RPBE run on hexagonal WO3 [P6/mmm] (remark: doubtful) finished: hole mass (harmonic mean over directions) = 1.867 m_e